Relaxed structures from a DFT study of Au on Ga's site at the Ga core of the Lomer edge dislocation in GaAs (F-43m)

They can include metastable forms and reference structures, such as a clean host or a free molecule. Learned potentials proposed many of the starting structures, and made any amorphous part.

The defect in the dipole's cell (As280AuGa279, charge -1, net moment 1 μB), relaxed in r2SCAN:
560
Lattice="19.9079 -20.1493 -2.0116 19.9108 20.1493 1.9971 0 0 16.0337" pbc="T T T"
Ga 19.96 -17.998 -0.007
As 22.053 -16.564 -0.011
As 18.077 -16.511 -0.007
Ga 24.429 -12.276 -0.015
Ga 20.438 -12.246 -0.008
Ga 16.544 -12.139 -0.006
Ga 12.631 -11.976 -0.005
As 26.495 -10.857 -0.004
As 18.529 -10.751 -0.006
As 22.448 -10.807 -0.008
As 10.615 -10.672 -0.003
As 14.637 -10.676 -0.005
Ga 8.633 -6.673 -0.003
Ga 12.599 -6.672 -0.004
Ga 16.497 -6.56 -0.005
Ga 20.365 -6.472 -0.008
Ga 24.371 -6.46 -0.009
Ga 28.466 -6.378 -0.012
Ga 32.586 -6.378 -0.012
As 10.615 -5.363 -0.004
As 6.729 -5.221 -0.003
As 14.503 -5.221 -0.004
As 18.354 -5.034 -0.006
As 22.312 -5.019 -0.007
As 26.354 -4.97 -0.01
As 34.697 -4.971 -0.011
As 30.526 -4.852 -0.011
Ga 9.398 -1.235 -0.004
Ga 11.834 -1.236 -0.004
Ga 5.559 -0.819 -0.002
Ga 15.672 -0.818 -0.005
Ga 1.551 -0.733 0
Ga 19.681 -0.734 -0.006
Ga 23.722 -0.694 -0.008
Ga 37.33 -0.694 -0.013
Ga 27.816 -0.62 -0.01
Ga 33.236 -0.619 -0.012
As 19.558 -19.4 1.997
Ga 18.296 -15.093 1.996
Ga 22.266 -15.138 1.992
As 20.332 -13.672 1.995
As 24.354 -13.737 1.989
As 16.478 -13.518 1.998
Ga 18.53 -9.357 1.998
Ga 22.452 -9.362 1.996
Ga 26.489 -9.381 1.995
Ga 10.616 -9.329 2.001
Ga 14.627 -9.33 1.999
As 8.606 -8.016 2.002
As 12.624 -8.015 2
As 16.577 -7.93 1.999
As 20.469 -7.895 1.997
As 24.455 -7.915 1.999
As 28.511 -7.872 1.994
Ga 10.616 -4.031 2.002
Ga 6.846 -3.859 2.002
Ga 14.387 -3.859 2.001
Ga 18.158 -3.621 1.998
Ga 22.124 -3.588 1.997
Ga 26.217 -3.517 1.995
Ga 34.834 -3.517 1.993
Ga 30.526 -3.36 1.993
As 8.794 -2.513 2.001
As 12.437 -2.514 2.002
As 5.12 -2.213 2.002
As 16.112 -2.212 1.999
As 20.044 -2.141 1.997
As 24.055 -2.113 1.996
As 36.996 -2.113 1.991
As 28.221 -2.021 1.995
As 32.83 -2.021 1.993
Ga 8.213 1.893 2.007
Ga 13.021 1.892 2.008
Ga 4.08 2.111 1.999
Ga 17.155 2.111 1.994
Ga 21.182 2.15 1.997
Ga 25.125 2.207 1.996
Ga 35.928 2.209 1.991
Ga 28.793 2.682 1.994
Ga 32.261 2.683 1.993
As 10.62 3.01 1.979
As 6.267 3.471 1.983
As 14.968 3.47 1.984
As 19.089 3.585 1.996
As 23.065 3.637 1.997
As 26.769 3.932 1.994
As 34.283 3.934 1.992
As 30.526 4.279 1.993
Ga 8.571 7.73 1.957
Ga 12.667 7.735 1.963
Ga 16.714 7.873 1.995
Ga 20.705 7.902 1.997
Ga 24.598 8.009 1.995
Ga 28.512 8.172 1.994
As 10.617 9.239 1.994
As 14.649 9.294 2.008
As 18.695 9.342 2
As 22.613 9.398 1.996
As 26.504 9.472 1.995
Ga 24.646 13.589 1.995
Ga 16.773 13.689 2.001
Ga 20.777 13.677 1.998
As 18.83 15.131 1.999
As 22.788 15.115 1.997
Ga 10.618 4.622 3.941
Ga 19.957 -17.999 4.001
As 22.05 -16.562 3.998
As 18.077 -16.509 4.001
Ga 24.438 -12.285 3.994
Ga 20.444 -12.248 4
Ga 16.548 -12.14 4.002
Ga 12.632 -11.977 4.004
As 26.515 -10.883 3.993
As 18.534 -10.753 4.002
As 22.457 -10.812 3.998
As 10.615 -10.673 4.004
As 14.639 -10.678 4.003
Ga 8.632 -6.675 4.006
Ga 12.599 -6.674 4.005
Ga 16.498 -6.561 4.004
Ga 20.366 -6.472 4.002
Ga 24.372 -6.461 4.002
Ga 28.468 -6.379 3.997
Ga 32.583 -6.379 3.997
As 10.615 -5.364 4.006
As 6.728 -5.223 4.005
As 14.504 -5.223 4.004
As 18.355 -5.034 4.002
As 22.313 -5.019 4.002
As 26.355 -4.972 3.999
As 34.696 -4.972 3.998
As 30.526 -4.852 3.998
Ga 9.398 -1.236 4.006
Ga 11.834 -1.237 4.007
Ga 5.551 -0.825 4.011
Ga 15.681 -0.825 4.008
Ga 1.55 -0.733 4.006
Ga 19.683 -0.733 4
Ga 23.723 -0.694 4
Ga 37.329 -0.694 3.995
Ga 27.816 -0.619 3.998
Ga 33.236 -0.619 3.997
As 7.737 0.518 4.009
As 13.495 0.517 4.01
As 3.683 0.702 4.003
As 17.55 0.702 3.998
As 21.582 0.749 4
As 25.621 0.819 4
As 35.433 0.821 3.995
As 29.283 1.344 3.998
As 31.771 1.346 3.997
Ga 6.416 4.907 3.99
Ga 14.819 4.907 3.989
Ga 18.877 5.011 3.999
Ga 22.847 5.055 4
Ga 26.679 5.306 3.998
Ga 34.374 5.308 3.996
Ga 30.527 5.579 3.997
As 8.586 6.217 3.974
As 12.649 6.218 3.977
As 16.788 6.412 3.999
As 20.81 6.477 4.001
As 24.664 6.63 3.999
As 28.516 6.837 3.998
As 32.537 6.838 3.997
Ga 10.618 10.741 3.991
Ga 14.655 10.77 4.007
Ga 18.691 10.786 4.004
Ga 22.613 10.792 4.001
Ga 26.515 10.818 3.999
As 16.688 12.234 4.009
As 24.565 12.219 3.999
As 12.632 12.277 4.005
As 20.674 12.253 4.003
Ga 22.985 16.528 4.001
Ga 19.02 16.561 4.003
As 21.099 18.008 4.001
As 19.559 -19.4 6.005
Ga 18.296 -15.093 6.005
Ga 22.264 -15.14 6.004
As 20.333 -13.671 6.005
As 24.352 -13.736 6.003
As 16.479 -13.517 6.007
Ga 18.533 -9.359 6.006
Ga 22.458 -9.367 6.003
Ga 26.503 -9.4 6.002
Ga 10.616 -9.331 6.009
Ga 14.629 -9.332 6.007
As 8.605 -8.018 6.009
As 12.625 -8.017 6.008
As 16.58 -7.932 6.007
As 20.473 -7.899 6.004
As 24.466 -7.927 6.003
As 28.513 -7.876 6.002
Ga 10.616 -4.033 6.01
Ga 6.845 -3.862 6.01
Ga 14.388 -3.862 6.009
Ga 18.16 -3.624 6.008
Ga 22.123 -3.587 6.004
Ga 26.218 -3.516 6.002
Ga 34.834 -3.517 6.001
Ga 30.526 -3.359 6.002
As 8.793 -2.516 6.009
As 12.439 -2.517 6.01
As 5.118 -2.216 6.013
As 16.113 -2.215 6.01
As 20.043 -2.14 6.005
As 24.055 -2.113 6.004
As 36.996 -2.113 5.999
As 28.221 -2.02 6.003
As 32.83 -2.02 6.001
Ga 8.185 1.906 6.005
Ga 13.047 1.906 6.004
Ga 4.063 2.102 6.009
Ga 17.171 2.102 6.004
Ga 21.185 2.15 6.005
Ga 25.126 2.208 6.004
Ga 35.927 2.209 5.999
Ga 28.793 2.683 6.002
Ga 32.261 2.683 6.001
As 10.616 3.103 5.992
As 6.246 3.471 6.004
As 14.987 3.47 6.004
As 19.092 3.587 6.005
As 23.065 3.639 6.005
As 26.769 3.933 6.003
As 34.284 3.935 6.001
As 30.526 4.279 6.002
Ga 8.606 7.707 5.992
Ga 12.629 7.708 5.995
Ga 16.704 7.864 6.004
Ga 20.699 7.9 6.005
Ga 24.595 8.008 6.004
Ga 28.511 8.172 6.002
As 10.617 9.242 6.003
As 14.627 9.266 6.004
As 18.685 9.337 6.006
As 22.608 9.396 6.004
As 26.502 9.47 6.003
Ga 24.645 13.588 6.004
Ga 16.772 13.688 6.012
Ga 20.776 13.676 6.007
As 18.83 15.131 6.009
As 22.787 15.114 6.005
Ga 19.956 -17.999 8.01
As 22.049 -16.562 8.01
As 18.077 -16.509 8.01
Ga 24.438 -12.285 8.011
Ga 20.444 -12.248 8.01
Ga 16.548 -12.14 8.011
Ga 12.632 -11.977 8.012
As 26.515 -10.883 8.011
As 18.534 -10.753 8.011
As 22.457 -10.811 8.008
As 10.615 -10.673 8.013
As 14.64 -10.678 8.011
Ga 8.631 -6.676 8.014
Ga 12.6 -6.675 8.012
Ga 16.499 -6.563 8.011
Ga 20.368 -6.474 8.008
Ga 24.372 -6.461 8.003
Ga 28.468 -6.379 8.007
Ga 32.583 -6.379 8.006
As 10.615 -5.367 8.013
As 6.727 -5.225 8.013
As 14.504 -5.225 8.012
As 18.357 -5.037 8.01
As 22.313 -5.019 8.006
As 26.355 -4.972 8.005
As 34.696 -4.972 8.004
As 30.526 -4.852 8.005
Ga 9.399 -1.24 8.013
Ga 11.833 -1.241 8.013
Ga 5.555 -0.821 8.015
Ga 15.676 -0.82 8.012
Ga 1.548 -0.736 8.016
Ga 19.684 -0.736 8.01
Ga 23.723 -0.694 8.008
Ga 37.329 -0.694 8.003
Ga 27.816 -0.619 8.007
Ga 33.236 -0.619 8.005
As 7.751 0.528 8.013
As 13.479 0.528 8.013
As 3.682 0.7 8.016
As 17.55 0.701 8.011
As 21.581 0.749 8.009
As 25.62 0.82 8.009
As 35.433 0.821 8.003
As 29.283 1.345 8.007
As 31.771 1.346 8.005
Ga 10.617 4.633 8.013
Ga 6.409 4.907 8.014
Ga 14.825 4.907 8.013
Ga 18.878 5.009 8.011
Ga 22.847 5.055 8.009
Ga 26.679 5.307 8.007
Ga 34.375 5.308 8.005
Ga 30.527 5.579 8.006
As 8.583 6.215 8.012
As 12.65 6.215 8.014
As 16.789 6.413 8.012
As 20.81 6.477 8.01
As 24.663 6.631 8.008
As 28.516 6.837 8.007
As 32.537 6.838 8.005
Ga 10.618 10.74 8.013
Ga 14.64 10.749 8.013
Ga 18.685 10.781 8.011
Ga 22.61 10.79 8.009
Ga 26.513 10.816 8.008
As 16.677 12.222 8.012
As 20.669 12.25 8.01
As 24.563 12.217 8.007
As 12.63 12.273 8.013
Ga 22.982 16.525 8.011
Ga 19.021 16.563 8.011
As 21.1 18.01 8.008
As 19.558 -19.4 10.014
Ga 18.295 -15.093 10.014
Ga 22.265 -15.138 10.016
As 20.332 -13.672 10.014
As 24.353 -13.737 10.016
As 16.478 -13.518 10.016
Ga 18.53 -9.358 10.014
Ga 22.453 -9.363 10.011
Ga 26.488 -9.379 10.008
Ga 10.616 -9.33 10.017
Ga 14.627 -9.332 10.015
As 8.606 -8.017 10.018
As 12.625 -8.017 10.016
As 16.578 -7.931 10.015
As 20.469 -7.896 10.013
As 24.455 -7.915 10.006
As 28.511 -7.872 10.01
Ga 10.616 -4.033 10.015
Ga 6.844 -3.863 10.017
Ga 14.388 -3.862 10.016
Ga 18.161 -3.624 10.012
Ga 22.124 -3.589 10.012
Ga 26.217 -3.517 10.01
Ga 34.834 -3.518 10.009
Ga 30.526 -3.361 10.01
As 8.793 -2.517 10.016
As 12.439 -2.517 10.017
As 5.117 -2.217 10.016
As 16.114 -2.215 10.013
As 20.044 -2.141 10.015
As 24.055 -2.113 10.012
As 36.995 -2.113 10.007
As 28.221 -2.021 10.01
As 32.83 -2.021 10.009
Ga 8.185 1.905 10.022
Ga 13.047 1.906 10.021
Ga 4.062 2.102 10.023
Ga 17.17 2.102 10.018
Ga 21.185 2.15 10.014
Ga 25.126 2.207 10.013
Ga 35.927 2.209 10.007
Ga 28.793 2.683 10.011
Ga 32.261 2.683 10.01
As 10.615 3.103 10.034
As 6.246 3.47 10.022
As 14.986 3.47 10.022
As 19.092 3.587 10.016
As 23.065 3.639 10.014
As 26.769 3.933 10.011
As 34.283 3.934 10.009
As 30.526 4.279 10.01
Ga 8.605 7.708 10.032
Ga 12.628 7.707 10.034
Ga 16.704 7.863 10.02
Ga 20.699 7.9 10.015
Ga 24.594 8.008 10.013
Ga 28.511 8.172 10.011
As 10.617 9.242 10.024
As 14.627 9.266 10.022
As 18.685 9.337 10.017
As 22.608 9.396 10.013
As 26.502 9.47 10.012
Ga 24.644 13.586 10.011
Ga 16.771 13.688 10.013
Ga 20.774 13.674 10.013
As 18.829 15.13 10.012
As 22.785 15.111 10.013
Ga 19.959 -17.999 12.018
As 22.052 -16.565 12.019
As 18.077 -16.511 12.018
Ga 24.429 -12.276 12.02
Ga 20.438 -12.246 12.018
Ga 16.544 -12.14 12.02
Ga 12.631 -11.976 12.021
As 26.493 -10.855 12.006
As 18.529 -10.751 12.019
As 22.448 -10.807 12.015
As 10.615 -10.672 12.021
As 14.637 -10.677 12.02
Ga 8.632 -6.675 12.022
Ga 12.599 -6.674 12.02
Ga 16.497 -6.561 12.02
Ga 20.365 -6.472 12.017
Ga 24.371 -6.46 12.014
Ga 28.466 -6.378 12.015
Ga 32.586 -6.378 12.015
As 10.615 -5.365 12.02
As 6.728 -5.223 12.022
As 14.504 -5.223 12.021
As 18.354 -5.034 12.018
As 22.312 -5.019 12.016
As 26.354 -4.97 12.015
As 34.697 -4.971 12.013
As 30.526 -4.852 12.014
Ga 9.397 -1.237 12.019
Ga 11.834 -1.237 12.019
Ga 5.55 -0.826 12.019
Ga 15.68 -0.825 12.016
Ga 1.548 -0.735 12.026
Ga 19.683 -0.734 12.02
Ga 23.723 -0.695 12.017
Ga 37.329 -0.694 12.012
Ga 27.816 -0.62 12.015
Ga 33.236 -0.619 12.013
As 7.735 0.516 12.016
As 13.494 0.518 12.017
As 3.681 0.701 12.028
As 17.549 0.702 12.023
As 21.582 0.749 12.018
As 25.62 0.819 12.017
As 35.432 0.821 12.011
As 29.283 1.344 12.015
As 31.771 1.345 12.013
Ga 6.415 4.907 12.037
Ga 14.817 4.906 12.036
Ga 18.876 5.011 12.023
Ga 22.847 5.055 12.019
Ga 26.679 5.306 12.016
Ga 34.374 5.308 12.013
Ga 30.527 5.579 12.014
As 8.584 6.219 12.049
As 16.787 6.412 12.026
As 20.81 6.477 12.02
As 24.664 6.63 12.017
As 28.516 6.837 12.015
As 32.536 6.838 12.014
Ga 10.618 10.741 12.035
Ga 14.654 10.768 12.02
Ga 18.69 10.785 12.02
Ga 22.612 10.791 12.017
Ga 26.515 10.817 12.016
As 16.687 12.233 12.016
As 24.564 12.218 12.016
As 12.632 12.277 12.021
As 20.673 12.253 12.018
Ga 22.982 16.525 12.016
Ga 19.018 16.56 12.018
As 21.098 18.008 12.018
Ga 10.614 4.622 12.085
As 12.647 6.217 12.052
As 19.559 -19.4 14.022
Ga 18.287 -15.093 14.022
Ga 22.25 -15.133 14.021
As 20.318 -13.67 14.021
As 24.324 -13.734 14.019
As 16.472 -13.517 14.024
Ga 18.529 -9.357 14.023
Ga 22.452 -9.362 14.02
Ga 26.489 -9.382 14.019
Ga 10.616 -9.329 14.026
Ga 14.627 -9.331 14.024
As 8.606 -8.016 14.027
As 12.624 -8.015 14.025
As 16.577 -7.93 14.024
As 20.468 -7.895 14.022
As 24.455 -7.915 14.02
As 28.51 -7.871 14.019
Ga 10.616 -4.032 14.024
Ga 6.846 -3.86 14.025
Ga 14.386 -3.859 14.025
Ga 18.157 -3.621 14.023
Ga 22.123 -3.588 14.021
Ga 26.217 -3.517 14.019
Ga 34.835 -3.517 14.018
Ga 30.526 -3.361 14.019
As 8.794 -2.513 14.024
As 12.437 -2.514 14.025
As 5.12 -2.213 14.028
As 16.111 -2.212 14.024
As 20.043 -2.141 14.023
As 24.054 -2.113 14.021
As 36.996 -2.113 14.016
As 28.221 -2.021 14.02
As 32.83 -2.021 14.018
Ga 8.208 1.891 14.018
Ga 13.021 1.892 14.02
Ga 4.078 2.11 14.032
Ga 17.154 2.111 14.027
Ga 21.182 2.15 14.022
Ga 25.125 2.207 14.021
Ga 35.927 2.209 14.015
Ga 28.793 2.682 14.019
Ga 32.261 2.682 14.018
As 10.61 3.009 14.046
As 6.263 3.47 14.042
As 14.967 3.47 14.043
As 19.089 3.585 14.025
As 23.065 3.637 14.022
As 26.769 3.932 14.02
As 34.283 3.934 14.017
As 30.526 4.279 14.019
Ga 16.713 7.872 14.03
Ga 20.705 7.902 14.023
Ga 24.598 8.009 14.021
Ga 28.511 8.172 14.019
As 10.617 9.239 14.033
As 14.648 9.293 14.019
As 18.694 9.341 14.024
As 22.613 9.398 14.021
As 26.504 9.471 14.02
Ga 24.645 13.588 14.02
Ga 16.772 13.689 14.024
Ga 20.777 13.677 14.022
As 18.83 15.131 14.023
As 22.788 15.114 14.022
Ga 8.568 7.734 14.065
Ga 12.664 7.731 14.07
As 7.744 0.524 16.03
As 13.487 0.524 16.03
As 3.684 0.701 16.033
As 17.547 0.701 16.027
As 21.581 0.749 16.026
As 25.62 0.819 16.026
As 35.433 0.821 16.02
As 29.283 1.344 16.023
As 31.771 1.345 16.022
Au 10.618 4.63 16.027
Ga 6.42 4.964 16.029
Ga 14.815 4.963 16.031
Ga 18.893 5.016 16.028
Ga 22.856 5.055 16.026
Ga 26.683 5.306 16.024
Ga 34.371 5.308 16.021
Ga 30.527 5.579 16.023
As 8.562 6.237 16.024
As 12.674 6.239 16.036
As 16.817 6.415 16.029
As 20.825 6.478 16.027
As 24.67 6.631 16.025
As 28.518 6.838 16.024
As 32.535 6.839 16.022
Ga 10.618 10.743 16.03
Ga 14.654 10.767 16.03
Ga 18.691 10.786 16.028
Ga 22.614 10.792 16.026
Ga 26.515 10.818 16.024
As 16.688 12.234 16.029
As 24.565 12.219 16.025
As 12.633 12.278 16.03
As 20.674 12.254 16.027
Ga 22.985 16.528 16.026
Ga 19.02 16.561 16.028
As 21.099 18.008 16.027
